DFT results

RbKPt2O4 [Amm2]
functional: DFT (r2SCAN)
heat of formation: -1.06 eV atom⁻¹